Simulation summary

Compound, Symmetry, System, Functional, Result
La2YbS4, I-42d, temperature: 300, r2SCAN meta-GGA, "LTC in the direction of easiest heat flow at room temperature from the phonon Boltzmann equation at the r2SCAN level 1.31 W/(m·K); smallest eigenvalue of the κ_L tensor at room temperature (r2SCAN-BTE) 1.29 W/(m·K); κ_ph anisotropy ratio (max/min, 300 K, r2SCAN-BTE) 1.02; isotopically pure average lattice thermal conductivity at room temperature (r2SCAN, BTE) 1.31 W/(m·K); average frequency-normalised phonon broadening at room temperature at the r2SCAN level 2.8 %; r2SCAN coherence fraction κ_C/(κ_P + κ_C) at room temperature 15 %"
PtSiS, "Pbca, no. 61", -, r2SCAN meta-GGA, "LTC in the direction of easiest heat flow at room temperature from the phonon Boltzmann equation at the r2SCAN level 37.35 W/(m·K); phonon mean free path at which the normalized cumulative κ_L reaches 0.5 (BTE with r2SCAN, T = 300 K) 195.5 nm; isotopically pure average lattice thermal conductivity at room temperature (r2SCAN, BTE) 29.98 W/(m·K); Γ_4ph/Γ_total of heat-carrying phonons at room temperature (r2SCAN, BTE) 4 %"
La3HoO4Te2, P4mm, temperature: 300, r2SCAN meta-GGA, "LTC in the direction of easiest heat flow at room temperature from the phonon Boltzmann equation at the r2SCAN level 5.75 W/(m·K); isotopically pure average lattice thermal conductivity at room temperature (r2SCAN, BTE) 4.41 W/(m·K); Γ_4ph/Γ_total of heat-carrying phonons at room temperature (r2SCAN, BTE) 11 %; phonon mean free path at which the normalized cumulative κ_L reaches 0.5 (BTE with r2SCAN, T = 300 K) 8.4 nm"
CdZn(CO3)2, "P-1, no. 2", temperature: 300, r2SCAN meta-GGA, "LTC in the direction of easiest heat flow at room temperature from the phonon Boltzmann equation at the r2SCAN level 2.45 W/(m·K); isotopically pure average lattice thermal conductivity at room temperature (r2SCAN, BTE) 2.21 W/(m·K); Γ_4ph/Γ_total of heat-carrying phonons at room temperature (r2SCAN, BTE) 12 %; phonon mean free path at which the normalized cumulative κ_L reaches 0.5 (BTE with r2SCAN, T = 300 K) 17.9 nm"